Simulation summary

Task: estimate the DFT-HSE06 result for Tc on Hf's site in baddeleyite-type HfO2 (charge +1, spin 1, about C1 symmetry, nucleus: O with 1 Tc at 1.93 Å and 2 Hf at 2.14 to 2.20 Å, 1.93 Å from the atom with the most spin).
Answer: ¹⁷O A-tensor eigenvalue of smallest magnitude -2.21 MHz, principal component of A(¹⁷O) with the second-largest magnitude 3.40 MHz, largest-magnitude principal value of the ¹⁷O hyperfine tensor -15.5 MHz and core-polarization contribution to the ¹⁷O isotropic hyperfine coupling constant 4.54 MHz

Task: estimate the DFT-HSE06 result for Hf on La's site next to interstitial O in hexagonal La2O3 (space group P-3m1) (charge +2, spin 1/2, about C1 symmetry, nucleus: O with 1 O at 1.44 Å, 1 Hf at 2.27 Å and 3 La at 2.46 to 3.14 Å, part of the defect, 4.08 Å from the atom with the most spin).
Answer: ¹⁷O A-tensor eigenvalue of smallest magnitude 0.26 MHz, principal component of A(¹⁷O) with the second-largest magnitude 0.63 MHz, largest-magnitude principal value of the ¹⁷O hyperfine tensor -1.47 MHz and core-polarization contribution to the ¹⁷O isotropic hyperfine coupling constant 0.50 MHz

Task: estimate the DFT-HSE06 result for substitutional Si on the Al site adjacent to substitutional Si on the Al site (SiAl–SiAl) in theta-Al$_{2}$O$_{3}$ (space group No. 12) (charge +1, spin 1/2, on the Al site with 4 O at a mean 1.77 Å and the Al site with 4 O at a mean 1.77 Å, about Cs symmetry, nucleus: O with 1 Si at 1.71 Å and 3 Al at 2.00 to 2.06 Å, 1.71 Å from the atom with the most spin, mean of 2 alike) (remark: this charge is never the stable one).
Answer: ¹⁷O A-tensor eigenvalue of smallest magnitude -57.3 MHz, principal component of A(¹⁷O) with the second-largest magnitude -57.6 MHz, largest-magnitude principal value of the ¹⁷O hyperfine tensor -79.3 MHz and core-polarization contribution to the ¹⁷O isotropic hyperfine coupling constant 4.62 MHz

Task: estimate the DFT-HSE06 result for substitutional Ge on the Y site adjacent to a H interstitial ($\mathrm{Ge_{Y}}$–$\mathrm{H_{i}}$) in C-type Y$_{2}$O$_{3}$ (charge -1, spin 1/2, on the Y site with 6 O at a mean 2.28 Å, about C1 symmetry, nucleus: O with 3 Y at 2.19 to 2.21 Å, 3.01 Å from the atom with the most spin) (remark: this charge is never the stable one).
Answer: ¹⁷O A-tensor eigenvalue of smallest magnitude -5.05 MHz, principal component of A(¹⁷O) with the second-largest magnitude -5.35 MHz, largest-magnitude principal value of the ¹⁷O hyperfine tensor -12.5 MHz and core-polarization contribution to the ¹⁷O isotropic hyperfine coupling constant 1.67 MHz